DFT results

We ran LAK on r2SCAN geometries on an O vacancy holding one H (charge 0; as H on metal; the missing O was bonded to 1 In, 1 Ga and 2 Zn; nearest metals Ga at 2.0 Å, Zn at 2.2 Å, In at 2.3 Å, Zn at 2.4 Å and In at 3.5 Å) in amorphous InGaZnO4 (remark: not checked against measurements; a learned potential made the glass; it may ionize in a larger cell; this form is never the stable one in HSE06) and found that its second-moment width √M2 of the full In, Ga and H ESR hyperfine envelope is 141.7 mT, its standard deviation of the full EPR spectrum due to In, Ga and H hyperfine splittings excluding the largest-contributing nucleus is 20.0 mT and its fractional spin participation ratio in a supercell of approximately 170 atoms is 0.026.

When an O vacancy holding one H (charge 0; as H on metal; the missing O was bonded to 4 Zn; nearest metals Zn at 1.9 Å, Zn at 2.1 Å, Zn at 2.1 Å, Zn at 2.7 Å and Zn at 3.3 Å) in amorphous In-Zn oxide (In:Zn = 1:3) is calculated with DFT (r2SCAN) (remark: not checked against measurements; a learned potential made the glass; the structure isn't a minimum in HSE06; it may ionize in a larger cell; this form is never the stable one in HSE06), the second-moment width √M2 of the full In, Ga and H ESR hyperfine envelope is 16.9 mT, the standard deviation of the full EPR spectrum due to In, Ga and H hyperfine splittings excluding the largest-contributing nucleus is 11.6 mT and the fractional spin participation ratio in a supercell of approximately 150 atoms is 0.067.